Computed values

Boltzmann equation in r²SCAN+U run on beta-CrPO4 (Cmcm, No. 63), temperature: 300, grain: 20 (remark: without scattering by spins) finished: mean lattice thermal conductivity at 300 K by the Boltzmann equation in r2SCAN+U = 33.42 W/(m K), lattice thermal conductivity in its worst direction at 300 K by the Boltzmann equation in r2SCAN+U = 29.50 W/(m K), ratio of the best direction's lattice thermal conductivity to the worst's at 300 K by the Boltzmann equation in r2SCAN+U = 1.38, mean lattice thermal conductivity in r2SCAN+U at 300 K in grains of 20 nm = 9.2 W/(m K)
Boltzmann equation in r²SCAN+U run on NiAu3O6 (P3121, No. 152), temperature: 300, grain: 50 (remark: without scattering by spins) finished: mean lattice thermal conductivity at 300 K by the Boltzmann equation in r2SCAN+U = 15.35 W/(m K), lattice thermal conductivity in its worst direction at 300 K by the Boltzmann equation in r2SCAN+U = 14.89 W/(m K), ratio of the best direction's lattice thermal conductivity to the worst's at 300 K by the Boltzmann equation in r2SCAN+U = 1.05, mean lattice thermal conductivity in r2SCAN+U at 300 K in grains of 50 nm = 5.9 W/(m K)
Boltzmann equation in r²SCAN+U run on Fe3O2F4 (P42/mnm), temperature: 300, grain: 50 (remark: without scattering by spins) finished: mean lattice thermal conductivity at 300 K by the Boltzmann equation in r2SCAN+U = 9.09 W/(m K), lattice thermal conductivity in its worst direction at 300 K by the Boltzmann equation in r2SCAN+U = 8.80 W/(m K), ratio of the best direction's lattice thermal conductivity to the worst's at 300 K by the Boltzmann equation in r2SCAN+U = 1.05, mean lattice thermal conductivity in r2SCAN+U at 300 K in grains of 50 nm = 5.8 W/(m K)
Boltzmann equation in r²SCAN+U run on Sr3WO6 (P21/c), temperature: 300 finished: mean lattice thermal conductivity at 300 K by the Boltzmann equation in r2SCAN+U = 1.80 W/(m K), lattice thermal conductivity in its worst direction at 300 K by the Boltzmann equation in r2SCAN+U = 1.69 W/(m K), ratio of the best direction's lattice thermal conductivity to the worst's at 300 K by the Boltzmann equation in r2SCAN+U = 1.15, mean width of the phonons, as a share of their frequency, in r2SCAN+U at 300 K = 4.6 %, share of the lattice thermal conductivity that is tunnelling between modes in r2SCAN+U at 300 K = 25 %